Crystal & Case & Functional & ¹⁷O A_iso [MHz] & b(¹⁷O) in A∥ = a + 2b [MHz] & ¹⁷O NQCC [MHz] & Voronoi spin population of the atom [electrons] \\
\hline
α-quartz silica & N_i, charge 0, spin 1/2, about C1 symmetry, nucleus: O with 1 N at 1.31 Å, part of the defect and with the most spin & DD-PBE0 on HSE06 geometries & -61.0 & -105 & 15.8 & 0.602 \\